formula; case; functional; remark; core-level Si 2p binding-energy shift (relative to the same atom without the defect) [eV]
SiO2 film on the Si(001) substrate in model 2; "Si atom (bonded to 1 H at 1.53 Å, 1 O at 1.75 Å and 3 Si at 2.34 to 2.53 Å; bonded to the added H; 2.3 Å into the Si from the interface) at a regular Si-Si bond with added H (charge -1; 1.6 Å into the Si from the interface) in a stack"; HSE06 ΔSCF; "atoms' shifts narrowly missed their lab check; one small model of the interface; the frozen core made Si's shifts 12% too large in test molecules"; -1.00